DFT results

bixbyite indium(III) oxide, substitutional cobalt on the indium site, charge 0, spin 2, on the In site with 6 O at a mean 2.18 Å, about S6 symmetry, nucleus: In with 6 O at 2.13 to 2.23 Å, 3.31 Å from the atom with the most spin, mean of 6 alike; DD-PBE0 on HSE06 geometries (remark: the isotropic part lacks core polarization); isotropic hyperfine coupling constant a_iso for ¹¹⁵In -1.45 MHz; anisotropic ¹¹⁵In hyperfine interaction constant b (A∥ = a + 2b) 0.59 MHz
4H-silicon carbide, fluorine–fluorine complex (Fᵢ–F_{C}), 4H polytype, charge +1, spin 1/2, on the quasi-cubic site of C, about C1 symmetry, nucleus: C with 4 Si at 1.88 to 1.89 Å, 6.52 Å from the atom with the most spin; HSE (remark: probably depends on the cell's size); smallest-magnitude principal value of the ¹³C hyperfine tensor 16.5 MHz; middle principal component of the carbon-13 HFC tensor (ordered by magnitude) 16.5 MHz; largest-magnitude principal component of the carbon-13 HFC tensor 18.8 MHz; core-polarization correction to the ¹³C Fermi-contact hyperfine coupling -0.40 MHz
gaseous Sn(NEtMe), name: (ethylmethylamido)tin; ωB97X-D3(BJ); tin–nitrogen distance 2.012 angstrom
(CH₃)₃CN adlayer on Al-terminated Al₃Ta(110), 1.86 nm² cell; optB88-vdW//rev-vdW-DF2 (remark: not checked against measurements; the surface itself rearranges; at best metastable in rev-vdW-DF2; may be far too high, as forms that rebuild the surface were set aside); mean formation energy per adsorbate at 5.4 per nm², referenced to CH₄(g), NH₃(g) and H₂(g) 3.74 eV
gaseous MoO2(acac), name: (acetylacetonato)dioxomolybdenum; PBE0-D3(BJ)//ωB97X-D3(BJ) (remark: not checked against measurements; a ground state's spin is unsure); adiabatic electron affinity (AEA) 1.45 eV; vertical detachment energy (VDE) of the anion 1.73 eV
an adatom of Ge on free-standing monolayer GeSe (puckered); r²SCAN+rVV10 (remark: the same atoms are lower as another defect; not checked against measurements); formation energy when neutral (from diamond-structure Ge) 1.65 eV; ΔE_f, neutral charge state, Ge-rich conditions 1.65 eV; ΔE_f, neutral charge state, Se-rich conditions 1.82 eV
cobalt disilicide (space group Fm3̄m), substitutional Zr (Zr_Co) in the off-centre configuration; r²SCAN; relaxation volume in a 192-site supercell 17.2 Å³; shortest defect–Si distance 2.47 angstrom; Zr defect-atom offset from the site center, Δr 0.99 angstrom; QTAIM charge of the Zr defect atom 1.20 e
the gas-phase ligand exchange AlCl3 + SiH2I2 → AlCl2I + SiH2ClI; transition-state theory with Eckart tunneling on PW6B95-D3(BJ)//ωB97X-D3(BJ) (remark: not checked against measurements); log₁₀[k_∞(100 °C)/(cm³ molec⁻¹ s⁻¹)] -18.8; log₁₀[k_∞(200 °C)/(cm³ molec⁻¹ s⁻¹)] -18.0; log₁₀[k_∞(300 °C)/(cm³ molec⁻¹ s⁻¹)] -17.4; log₁₀[k_∞(400 °C)/(cm³ molec⁻¹ s⁻¹)] -17.0
zinc-blende GaAs (space group F-43m), vacancy of Ga, charge -2, spin 1/2, about C3v symmetry, nucleus: Ga with 4 As at 2.45 to 2.46 Å, 6.21 Å from the atom with the most spin, mean of 3 alike; HSE (remark: sensitive to the k-mesh); net unpaired spin inside the atomic Voronoi polyhedron 0.008 electrons; site-projected net spin of p character (PAW sphere) 0.006 electrons; d contribution to the site's PAW-sphere spin magnetisation 0.002 electrons
Σ11 (995)/(-3 -3 13)[1-10] asymmetric tilt grain boundary in fcc Cu; PBEsol + Landauer transport (remark: the same calculation in r2SCAN missed its lab check; may depend on the cell's size; the boundary changed form in its last relaxation); specific resistance 0.155 fΩ m²; mean electron reflection probability 15.0 %; area-normalised Landauer conductance, G/A 0.9649 ×10¹⁵ S/m²
atomic O adsorbed on TiN(111), with a full layer of O in the places of the next N, and H on one O in three, coverage 1.08 per nm²; rev-vdW-DF2 (remark: an idealized termination; a bond of the surface opens); shortest bond length between an O atom of the adsorbate and an Ti atom of the surface 1.82 angstrom
La-doped wurtzite GaN with La on 8.33% of cation sites, (0001) film at -1% biaxial strain, one quasi-random Ga44La4N48 cell, uniform polarization reversal through the layered hexagonal structure; GGA-PBEsol (remark: not checked against measurements); polarization switching barrier 508.0 meV per formula unit; energy difference between the reversed and initial states at fixed dopant positions 1.0 meV per formula unit; P_s = ΔP/2 along the c axis 130.2 μC/cm²
2-atom iridium cluster supported on the bare (101̄0) surface of wurtzite ZnO, unreacted with the surface; HSE06+D3(BJ)//r²SCAN+rVV10 (remark: the same calculation in r2SCAN+rVV10 missed its lab check; rests on an intact structure that is metastable against reacting with the surface); energy of the heaped or upright form less the flat-lying form 1.14 eV
aqueous oxidation of the Si-Si bond of SiH2(OH)-Si(SiH3)(GeH3)2 (a cluster model of SiGe) by peracetic acid, 3 further explicit waters, etchant at 1 mol/L, an alternative to the lowest path found, one-step oxidation; LC-ωPBE-D3(BJ)/SMD//B3LYP-D4 (remark: this method missed its lab check); maximum Gibbs energy rise from the reactants or any minimum to a later transition state at 25 °C 107.0 kJ mol⁻¹
amorphous indium zinc oxide with an atomic In:Zn ratio of 1:1, O atom (bonded to 4 In; 3.87 Å from the defect) at an O vacancy (charge 0; the missing O was bonded to 3 In; nearest metals In at 1.8 Å, In at 1.9 Å, In at 2.7 Å, Zn at 3.0 Å and Zn at 3.3 Å); HSE06 on r²SCAN geometries (remark: such values missed their lab check; a learned potential made the glass); C_Q(¹⁷O) 1.22 MHz
gas-phase dissociation CH2(SiMe3)2 → (CH3)2SiCH2Si(CH3)3 + CH3, parent molecule: bis(trimethylsilyl)methane; PBE0-D3(BJ)//ωB97X-D3(BJ) (remark: not checked against measurements); dissociation energy at 0 K 3.76 eV